First-principles data

compound  symmetry  case  theory  result  experiment
Li2MoO4  Fd-3m  -  PBEsol  density 3.90 g/cm³; energy above competing phases 15 meV/atom  Li2MoO4 (R-3): density = 3.03 g/cm³ (single crystal)
CrWMo2S8  Cmcm  -  HSE06+D3  density 5.73 g/cm³; energy above competing phases 128 meV/atom  -
NbBO4  I4_1/amd  -  r2SCAN  density 5.23 g/cm³; energy above competing phases -53 meV/atom; cohesive energy 6.80 eV/atom  density = 5.27 g/cm³ (zircon type, X-ray density)
Zr6AuIn  F4_132  -  r2SCAN  density 8.26 g/cm³; energy above competing phases -8 meV/atom; cohesive energy 5.34 eV/atom; states at Fermi level 0.79 per eV per atom  -
ZnIr2Se4  Fd-3m  -  r2SCAN+rVV10  density 8.90 g/cm³; energy above competing phases 38 meV/atom; cohesive energy 4.42 eV/atom  -
RhIrAl6  P-6m2  -  r2SCAN  density 6.22 g/cm³; energy above competing phases 6 meV/atom; cohesive energy 4.98 eV/atom; states at Fermi level 0.18 per eV per atom  -
(BF3)(CF4)2(ClO2F)  P1  -  r2SCAN+rVV10  density 2.29 g/cm³; energy above competing phases 35 meV/atom; cohesive energy 4.05 eV/atom  -
LaGeSbO6  P312  -  r2SCAN  density 5.97 g/cm³; energy above competing phases -37 meV/atom; cohesive energy 5.41 eV/atom  -
Ca2Th2N3  R-3m  -  optB86b-vdW  density 7.07 g/cm³; energy above competing phases 26 meV/atom; states at Fermi level 0.39 per eV per atom  -
BaMn2Ge2  I4/mmm  -  r2SCAN  density 5.94 g/cm³; energy above competing phases -60 meV/atom; cohesive energy 3.74 eV/atom; states at Fermi level 0.18 per eV per atom  -
ZrSnSi2Se6  Pc  -  r2SCAN+rVV10  density 5.01 g/cm³; energy above competing phases 68 meV/atom; cohesive energy 4.26 eV/atom  -
MgZnSiO4  Imma  -  r2SCAN  density 4.54 g/cm³; energy above competing phases 72 meV/atom; cohesive energy 5.34 eV/atom  -
Sc4TiN5  I4/m  -  r2SCAN  density 4.54 g/cm³; energy above competing phases 7 meV/atom; cohesive energy 6.60 eV/atom; states at Fermi level 0.18 per eV per atom  -
Sc2HfAu3  P2_1/m  non-spin-polarized  r2SCAN  density 11.99 g/cm³; cohesive energy 4.87 eV/atom; states at Fermi level 0.457 per eV per atom  -
LuScBr4Cl2  C2/m  -  r2SCAN+rVV10  density 4.27 g/cm³; energy above competing phases 32 meV/atom; cohesive energy 4.33 eV/atom  -
gamma-bismuth triborate  -  -  r2SCAN  density 6.17 g/cm³; energy above competing phases -14 meV/atom; cohesive energy 6.09 eV/atom  BiB3O6 (C2): density = 4.8969 g/cm³ (single crystal)